With r2SCAN on HSE06 geometries, we obtain for K on Ga's site in wurtzite GaN (P63mc) (charge 0, spin 1, about Cs symmetry, nucleus: Ga with 4 N at 1.94 to 2.00 Å, 4.95 Å from the atom with the most spin) a ⁶⁹Ga nuclear quadrupole coupling eQV_zz/h of 10.6 MHz and a Voronoi atomic spin population ρ of -0.001 electrons.
Calculations on a Li interstitial complexed with Zn at the Ga position in β-gallium sesquioxide (C2/m) (charge +1, spin 1/2, on the Ga site with 4 O at a mean 1.84 Å, about C1 symmetry, nucleus: Ga with 4 O at 1.82 to 1.89 Å, 3.24 Å from the atom with the most spin) with DD-PBE0 on HSE06 geometries yield a ⁶⁹Ga nuclear quadrupole coupling eQV_zz/h of 24.8 MHz and a Voronoi atomic spin population ρ of -0.003 electrons.